Simulation summary

Task: estimate the GFN1-xTB (tight binding) result for Chevrel-phase LiMo6Se8 (space group R-3).
Answer: D(E) averaged from about 0.4 eV below to about 0.4 eV above E_F 0.676 states/eV per atom